DFT results

At the band alignment (HSE06, as a correction to r2SCAN+rVV10) level, the (001) surface of BaSeO3 [P21/m] (remark: about 0.3 eV more on a face of like energy) shows a lower of the HSE06 electron and hole injection barriers from CdTe of 0.54 eV and a HSE06 valence band offset (hole barrier) from CdTe at the most stable surface of 0.54 eV.
At the band alignment (HSE06, as a correction to r2SCAN+rVV10) level, Mo2AlLiO8(1 0 -1) [#2] (remark: about 0.6 eV less on a face of like energy) shows a lower of the HSE06 electron and hole injection barriers from CdTe of 0.01 eV and a ΔEc relative to CdTe (HSE06, most stable surface) of 0.01 eV.
At the band alignment (HSE06, as a correction to r2SCAN+rVV10) level, half-Heusler SnPtTi(1 1 1) (remark: from the mean of two faces 0.5 eV apart) shows a lower of the HSE06 electron and hole injection barriers from CdTe of -1.34 eV, a HSE06 valence band offset (hole barrier) from CdTe at the most stable surface of -1.34 eV and a ΔEc relative to CdTe (HSE06, most stable surface) of 1.08 eV.